First-principles data

[HSE] bixbyite In₂O₃, O-site Se (Se_O), net spin 1 μB at charge +5 and 0 μB at charge +4 (remark: it has rearranged away from the named sites; one charge is never the lowest (negative U); an unsure charge correction; the host also self-traps holes; such barriers missed their lab check, and real ones can be far lower): classical h⁺ capture barrier (CCD curve crossing, q_initial = +4) = 0.18 eV, hole capture barrier from Marcus theory (initial charge state +4) = 0.17 eV
[rev-vdW-DF2 on r2SCAN+rVV10 geometries] isolated Cl₂ molecule on an unsupported 1H-MoS₂ monolayer containing a vacancy of one Mo together with all six of its S neighbours (remark: r2SCAN+rVV10 missed its lab check on the few such cases measured; the empty opening is metastable; one such state, which may not be the lowest): energy relative to the free gas, dissociated and chemisorbed = -6.56 eV
[harmonic transition-state theory on optB88-vdW//rev-vdW-DF2] Al(N(CH₃)₃)* decomposition to Al* and N(CH₃)₃* on aluminum-terminated Ni₂Al₃(101̄1) (remark: the same calculation in rev-vdW-DF2 missed its lab check on barriers): decadic logarithm of the forward rate coefficient in s⁻¹ at 200 °C = 7.1, decadic logarithm of the forward rate coefficient in s⁻¹ at 300 °C = 8.3, decadic logarithm of the forward rate coefficient in s⁻¹ at 400 °C = 9.1, log10 of the reverse reaction rate per site in s⁻¹ at unit coverages and 300 °C = 7.9
[r²SCAN] hexagonal La₂O₃, La-site C (C_La), net spin 3 μB at charge +4 and 2 μB at charge +3, in a metastable form at charge +3 (remark: it has rearranged away from the named sites; the same atoms are lower as another defect; the spin is unsure; one charge would lose its carrier to a band; such energies were too low in their lab check): vertical photoluminescence energy for electron capture at charge +4 = 3.86 eV
[spin-polarized r2SCAN+rVV10 on geometries relaxed without spin] shorted MFM stack of RuAl(110)/o-HfO₂(001) (Pca21)/RuAl(110), 8 cation planes thick, CsCl-type RuAl strained to fit the film, abrupt single-domain model, polarization counted from cubic fluorite, polarized from bottom to top, with one O moved from the film's outermost layer into the electrode at the bottom interface, one per 79 Å², neutral cell (remark: the same calculation in r2SCAN+rVV10 missed its lab check): energy change on moving that oxygen atom into the electrode = 2.22 eV
[r²SCAN] a-In–Ga–Zn–O with cation ratio In:Ga:Zn = 1:1:2, O atom (bonded to 1 In, 1 Ga and 2 Zn; 2.93 Å from the defect) at an O vacancy with one H 2.1 Å away (charge -1; as H on metal; the missing O was bonded to 2 Ga and 1 Zn; the metals nearest to the vacant site are Ga at 1.4 Å, Ga at 1.4 Å, Zn at 2.1 Å, In at 3.1 Å and Zn at 3.1 Å) (remark: such values missed their lab check; a learned potential made the glass; metals trap two of the electrons, and in HSE06 such forms are almost never as stable as charge +1; the sign means little, as η is near 1): ¹⁷O quadrupolar coupling constant C_Q = 2.05 MHz, quadrupolar asymmetry parameter ηQ = 0.91
[optB88-vdW on rev-vdW-DF2 geometries] bare Cu(100) substrate, ordered monolayer of the alcohol C10H5F17O (R-OH → RO* + ½ H2, R = 1H,1H,2H,2H-perfluorodecyl), 3.16 molecules per nm², 1 per cell (remark: this kind of calculation missed its lab check; such changes were mostly too negative; noisy by about 0.05 eV): work function change upon coating = 0.51 eV
[HSE06 ΔSCF on r2SCAN+rVV10 geometries] amorphous InGaZnO₄ with 6.9 OH groups/nm², surface O atom (bonded to Ga and Zn, and to Sn of the adsorbate; 0.7 Å below the adsorbate-free surface's top heavy atom) beside the adsorbed product of the step O-Sn(NMe2)3* + H2O → O-Sn(NMe2)2(OH)* + HNMe2 (earlier: Sn(NMe2)4 binds at O-H and loses NMe2 as HNMe2), coverage 0.86 per nm² (remark: its lab check passed, but had no case like this; one small patch, and a learned potential made the glass; the surface is metastable, as it has a lower form; the product may have lower forms): O 1s BE (vs. E_vac of the adsorbate-free surface, one-point calibration to experiment) = 534.92 eV, O 1s relative binding energy (substrate line set to zero) = 0.39 eV
[harmonic transition-state theory on r2SCAN+rVV10//rev-vdW-DF2] decomposition of CH₄* to CH₃* and H* on the Sc/Si-terminated (010) surface of ScSi indexed with c < a < b (remark: the same calculation in rev-vdW-DF2 missed its lab check on barriers): decadic logarithm of the forward rate coefficient in s⁻¹ at 200 °C = 0.6, decadic logarithm of the forward rate coefficient in s⁻¹ at 300 °C = 2.6, decadic logarithm of the forward rate coefficient in s⁻¹ at 400 °C = 4.0, log10 of the reverse reaction rate per site in s⁻¹ at unit coverages and 300 °C = 2.5, log10 of the reaction probability per gas-surface collision at 300 °C = -8.5
[RPBE] an O vacancy near the interface of HfO2 on Si(001), 2.7 Å into the amorphous HfO2 from interface 1, the upper (001) face of Si against HfO2, total charge 0, reaction: the O vacancy + H2 → 2 H on its cations (remark: one path at one site in one model; the H2 is bound to the site; a doubtful saddle; no saddle lies above both ends; not checked against measurements): back-reaction barrier, Eb,rev = 1.94 eV
[LAK on r2SCAN geometries] a-In–Ga–Zn–O with cation ratio In:Ga:Zn = 3:1:1, Zn atom (bonded to 4 O; 3.79 Å from the defect) at an O vacancy with one H 2.2 Å away (charge -1; as H on metal; the missing O was bonded to 2 In and 1 Zn; the metals nearest to the vacant site are In at 1.6 Å, Zn at 1.7 Å, In at 2.4 Å, Ga at 3.3 Å and In at 3.5 Å) (remark: such values missed their lab check; a learned potential made the glass; it may ionize in a larger cell; metals trap two of the electrons, and in HSE06 such forms are almost never as stable as charge +1): electric quadrupole interaction constant C_Q(⁶⁷Zn) = 20.2 MHz
[B3LYP-D4/C-PCM with no outer waters] [Zr(C₄H₅NO₄)(OH)₂(H₂O)₂](aq), pentagonal bipyramidal, singlet, ligand bound by 1 amine N and 2 carboxyl O; ligand, in any protonation state: iminodiacetate: O–H distance for the bond involving the most positive hydrogen atom = 0.971 angstrom, ZPVE = 457.3 kJ mol⁻¹, CN of Zr = 7
[HSE] HfO2 [Pca21], N on O's site next to interstitial H, charge +1, spin 1/2, on the O site with 3 Hf at a mean 2.10 Å, about C1 symmetry, nucleus: O with 4 Hf at 2.12 to 2.31 Å, 2.56 Å from the atom with the most spin (remark: this charge is never the stable one; the electron may be partly the host's own): PAW-sphere p spin population of the atom = 0.025 electrons
[harmonic transition-state theory on optB88-vdW//rev-vdW-DF2] reaction Al(iPr-amd)I* → Al(iPr-amd)* + I* on Al/Cu-terminated η2-CuAl(001) (axes b < c < a), iPr-amd: N,N'-diisopropylacetamidinate (remark: the same calculation in rev-vdW-DF2 missed its lab check on barriers): decadic logarithm of the forward rate coefficient in s⁻¹ at 200 °C = 8.0, decadic logarithm of the forward rate coefficient in s⁻¹ at 300 °C = 8.9, decadic logarithm of the forward rate coefficient in s⁻¹ at 400 °C = 9.4, log10 of the reverse reaction rate per site in s⁻¹ at unit coverages and 300 °C = 11.6
[RPBE on rescaled PBEsol geometries] cubic Ir [Fm3̄m], (5 5 1̄) facet, unreconstructed, vicinal to (110) (remark: not checked against measurements): vacuum work function = 4.86 eV
[transition-state theory on RPBE//r2SCAN+rVV10] bare wurtzite ZnO(10-10), reaction H2O → OH* + H* (dissociative adsorption), 1.34 nm² cell (remark: r2SCAN+rVV10 missed its lab check on barriers; a higher saddle may lie on the way; a lower path may exist): common logarithm of the rate coefficient in s⁻¹ for reaction from the adsorbed state at T = 100 °C = 7.6, common logarithm of the rate coefficient in s⁻¹ for reaction from the adsorbed state at T = 200 °C = 8.9, common logarithm of the rate coefficient in s⁻¹ for reaction from the adsorbed state at T = 300 °C = 9.7, common logarithm of the rate coefficient in s⁻¹ for reaction from the adsorbed state at T = 400 °C = 10.2
[LAK on r2SCAN geometries] amorphous In-Ga-Zn oxide (In:Ga:Zn = 1:4:1), O atom (bonded to 1 Ga and 2 Zn at 1.81 to 1.94 Å), defect-free, quenched sample 6 (remark: such values missed their lab check; a learned potential made the glass): ¹⁷O quadrupolar coupling constant C_Q = 4.01 MHz
[GGA-PBEsol] cubic Rh [Fm3̄m], in tension along [211], other stresses relaxed (remark: the same calculation in r2SCAN missed its lab check; in r2SCAN an instability sets in before the peak): theoretical tensile strength, taken at the first true-stress peak = 31.9 GPa
[r2SCAN+rVV10] L12 Al3Sc(111) / one sheet of h-BN / L12 Al3Sc(111) junction, listed from the bottom up, matched at 3:16:3 surface cells, each crystal's close-packed rows turned from the last one's by 30° then 30°, the two leads aligned, taking the sheet's zigzag rows (remark: an idealized interface): interlayer spacing (between the h-BN and the upper Al3Sc) = 3.66 Å, shortest B-Al distance (between the h-BN and the upper Al3Sc) = 3.60 Å, shortest B-Sc distance (between the h-BN and the upper Al3Sc) = 3.86 Å, shortest N-Al distance (between the h-BN and the upper Al3Sc) = 3.65 Å, shortest N-Sc distance (between the h-BN and the upper Al3Sc) = 3.61 Å
[HSE06-D3(BJ)//r2SCAN+rVV10] hydroxyl-covered α-Al₂O₃(0001) surface bearing 15.3 bridging OH groups nm⁻², reaction O-AlMe(OiPr)* + H2O2 → O-Al(OMe)(OiPr)* + H2O (oxidant's insertion; following O-H* + AlMe2(OiPr) → O-AlMe(OiPr)* + CH4; the grafted Al is bonded to one O and one OH of the surface), 1.37 nm² cell (remark: not checked against measurements): activation barrier relative to the adsorbed state = 1.02 eV, ΔE‡ measured from the infinitely separated reactants = 0.08 eV, reverse reaction barrier relative to the adsorbed product state = 4.71 eV, maximum uphill energy along the full pathway through desorption, from any state to any later one = 1.02 eV
[GGA-PBEsol] cubic Zr₃Al [Pm3̄m], site-exchange disorder, long-range order parameter 0.00, where 1 is ordered and 0 random (remark: a cell changed shape, which a film might not allow): typical dNN(Al–Al) = 2.98 angstrom, typical shortest Al–Zr distance for each Al atom = 2.94 angstrom, typical dNN(Zr–Zr) = 2.99 angstrom
[PBE0-D4//rev-vdW-DF2] sublimation In2(mmp)2(Me)4(s) → In2(mmp)2(Me)4(g), molecular crystal, space group P21/c, 2 formula units per primitive cell (remark: the same calculation in rev-vdW-DF2 missed its lab check on differences between like compounds): sublimation enthalpy ΔH_sub at 298 K = 102.0 kJ mol⁻¹
[LDA + Landauer transport] Mn substituting for Si at the (011) twin boundary in MnP-type NiSi, 1.51 solute atoms per nm² (remark: the same calculation in r2SCAN missed its lab check on pure metals' clean boundaries; the solute hardly binds there; the solute's site lies off the boundary plane; what a magnetic solute adds depends strongly on the functional; may not be converged): RA of the spin-up channel alone = 4.39 fΩ m², spin-down channel area-specific resistance = 4.17 fΩ m²
[GGA-PBEsol] adsorbate-free Ru(0001), band of the Ru-O stretch of O bonded to Mo and Ru (the lower in wavenumber of 2 such; one mode per cell) at the reacting site before the step MoO2Cl* → MoO2* + Cl* (earlier: MoO2Cl2 dissociates at its bond to Cl), 1.0 nm² cell (remark: such values missed their lab check in r2SCAN+rVV10): harmonic normal-mode frequency = 400 1/cm